First-principles data

Si2N2O (space group Cmc21), Al on Si's site next to a vacancy of N, charge +1, spin 1/2, about C1 symmetry, nucleus: O with 2 Si at 1.59 to 1.67 Å, 3.65 Å from the atom with the most spin / HSE06 (remark: this charge is never the stable one; not fully relaxed) / isotropic part of the ¹⁷O hyperfine tensor: -42.5 MHz / uniaxial hyperfine constant b of the oxygen-17 nucleus (A∥ = a + 2b): -4.71 MHz / CQ(¹⁷O): -5.65 MHz / ηQ: 0.29 / net spin within the atom's Voronoi cell: 0.036 electrons / PAW-sphere s spin population of the atom: 0.005 electrons
Si (space group #227), La interstitial at the interstitial-type Frank partial dislocation, Burgers vector 1/3⟨111⟩, line along ⟨110⟩, fault plane (111), core structure: 5/7 ring, with every atom fourfold, one defect per 15.4 Å of line / r2SCAN / shortest interatomic distance to La at the core in charge state +1: 2.81 Å / Loewdin partial charge of the lanthanum atom at the dislocation core, for overall defect charge +1: 0.43 e / lowest-energy site to core center distance (q = +1): 2.6 Å / excess Voronoi volume of its most stable site in the clean dislocation core, for charge state +1: 4.2 %
oxygen vacancy in amorphous In–Ga–Zn–O (In:Ga:Zn = 3:1:1), 168-atom supercell, sample 8 / HSE06 (relaxed in HSE06) (remark: a learned potential made the glass; not checked against measurements) / activation energy for long-range migration out of the deepest trap site, charge +2: 1.54 eV
a-InGaZnO (In:Ga:Zn = 4:1:1), O atom (bonded to 4 In at 2.12 to 2.20 Å), defect-free quenched configuration #1 / r2SCAN (remark: such values missed their lab check; a learned potential made the glass) / C_Q(¹⁷O): -1.39 MHz / asymmetry parameter η of the electric field gradient tensor: 0.66